Within MS2, In3BP3As in P3m1, #156 is found to have a density of states within about 0.2 eV of the Fermi level of 0.035 states/eV per atom.
Within LDA, Ta4TiNbFe2 in P4/mmm, #123 is found to have a density of states within about 0.2 eV of the Fermi level of 0.736 states/eV per atom, a spin polarisation near the Fermi level of 1.58 %, a largest spin moment on one atom of 0.494 μB and an orbital moment of the most magnetic element of 0.023 μB.
Zr2Mo2C3 in R-3m, #166 was studied in r2SCAN, where its density of states within about 0.2 eV of the Fermi level equals 0.441 states/eV per atom.
AgZn5 in Cmmm, #65 was studied in AM05, where its density of states within about 0.2 eV of the Fermi level equals 0.294 states/eV per atom.
Within LDA, Y2CoNi4Si3 in P-4m2 is found to have a density of states within about 0.2 eV of the Fermi level of 0.862 states/eV per atom, a spin polarisation near the Fermi level of -21.11 % and a largest spin moment on one atom of 1.344 μB.
Within LDA, AgSn2Te3 in Immm, #71 is found to have a density of states within about 0.2 eV of the Fermi level of 0.409 states/eV per atom.
AgHg5Cu in Imm2, #44 (on the lattice of AgAu5Cu) was studied in r2SCAN, where its density of states within about 0.2 eV of the Fermi level equals 0.296 states/eV per atom.
Ti5Ga2N3 in R-3m, #166 (at 2 GPa) was studied in mBEEF, where its density of states within about 0.2 eV of the Fermi level equals 0.498 states/eV per atom.
RuCoPt2Al6 in P3m1, #156 was studied in SG4, where its density of states within about 0.2 eV of the Fermi level equals 0.576 states/eV per atom.
Within r2SCAN, Ni3GeTe4 in I-42m, #121 is found to have a density of states within about 0.2 eV of the Fermi level of 0.666 states/eV per atom.
Within TPSS, Pt2MnGa in Fm-3m, #225 is found to have a density of states within about 0.2 eV of the Fermi level of 0.501 states/eV per atom, a mean Fermi velocity of 6.378 10⁵ m/s, a spin polarisation near the Fermi level of -17.39 % and a largest spin moment on one atom of 3.784 μB.
Sc3CoAl3Ge2 in P-62m, #189 was studied in PBEsol, where its density of states within about 0.2 eV of the Fermi level equals 0.335 states/eV per atom, its shear modulus (Hill average) equals 85.42 GPa, its Young's modulus (Hill average) equals 203.4 GPa, its elastic constant C11 equals 206.8 GPa, its elastic constant C12 equals 52.40 GPa and its elastic constant C13 equals 66.47 GPa.